Computed values

crystal & symmetry & method & remark & energy of mixing ΔE_mix (reference states: Mo3Pt and Ta3Pt, both in space group Pm-3n) [meV atom⁻¹] \\
\hline
Ta3Mo3Pt2 & R32 & DFT-LDA & doubtful & -50.08 \\